Computed values

BaSrScAlTe5 (Cmc21)
functional: DFT-r2SCAN
formation energy from the elements: -1.49 eV atom⁻¹

Na6Ga5As5O3 (R3m)
functional: DFT-r2SCAN
density: 4.17 g/cm3
energy relative to competing phases: 25 meV/atom
cohesive energy: 3.28 eV atom⁻¹